## MgCdZn8Te10 (P1), neutral H interstitial, 40-atom cell
HSE06 results
calculated E$_{gap}$ (HOMO-LUMO): 0.000 eV

## orthorhombic CsAc$_2$F$_7$ (Cmmm)
PBEsol results
remark: doubtful
hole conductivity effective mass (directional harmonic mean): 1.628 m_0

## IrPtGe$_4$, film, in (110) orientation,, about 8 Å thick, with Pd for the outermost Ir
TM results
electron work function: 4.75 eV

## tetragonal MgBeSnPbAs$_4$ (I-4)
PET-MAD-S 1.6 (machine-learned potential) results
elastic stiffness coefficient c$_{44}$: 37.17 GPa
largest normal-mode wavenumber at the simulation cell's Brillouin-zone center: 474.1 cm⁻¹
energy of mixing ΔE$_{mix}$ (reference states: MgBeSn$_2$As$_4$ and MgBePb$_2$As$_4$, both in space group I-4): 10.18 meV per atom
Poisson's ratio (Voigt–Reuss–Hill average): 0.281
longitudinal sound velocity v$_l$ (polycrystalline): 4.154 km s⁻¹
polycrystalline transverse sound velocity: 2.294 km s⁻¹

## (11-20)-oriented hexagonal Zr$_4$AlC$_2$Sb surface (P-6m2), 6.7 Å film
r2SCAN results
density of states within about 0.2 eV of the Fermi energy: 0.605 states/eV per atom

## (010)-oriented monoclinic SrSb$_2$ surface (P2$_1$/m), 6.5 Å film
r2SCAN results
specific surface energy: 0.63 J/m2

## monoclinic Ta$_2$W$_3$MoN$_6$ (Cm)
PBEsol results
density of states within about 0.4 eV of the Fermi energy: 0.453 states/eV per atom

## NiAgCu2 (P4/mmm), neutral Ni-on-Cu antisite, 32-atom cell
HSE06 results
density of states within about 0.4 eV of the Fermi energy: 0.345 states/eV per atom

## Ti2NbVO8 (Immm)
r²SCAN0 results
calculated E$_{gap}$ (HOMO-LUMO): 3.377 eV
max. atomic spin moment m$_s$: 1.647 μ_B

## rhombohedral Li$_2$PbGeCl$_6$ (R3)
PET-OMAD-S (machine-learned potential) results
formation energy per atom: -1.33 eV atom⁻¹

## orthorhombic Ga$_2$Al$_2$AsSb$_3$ (Pmm2), substitutional Ge impurity at the Ga site (next to 2 As and 2 Sb), 1 in 8
r2SCAN results
cell parameter a: 4.323 Å
b-axis lattice constant: 8.520 Å
length of lattice vector c: 6.012 Å
average distance from the impurity site to the 4 nearest atoms: 2.649 Å
change in average atomic volume: 0.682 %

## (101)-oriented tetragonal Ta$_5$Nb$_4$Pd surface (P4/mmm), 12.8 Å film
optPBE-vdW results
electron work function: 3.80 eV